First-principles data

At the HSE06-D3(BJ)//r2SCAN+rVV10 level, a neutral In atom on Ga's site in clean GaAs(001)-c(4×4)β, strained by −3.0% in its plane (surface supercell of 1.20 nm²) (remark: r2SCAN+rVV10 missed its lab check) shows an E_seg from atomic layer 9 to atomic layer 3 (negative if favourable) of -0.25 eV, a segregation energy from the ninth to the fifth atomic layer (negative if favorable) of -0.05 eV and a segregation energy from the ninth to the seventh atomic layer (negative if favorable) of -0.04 eV.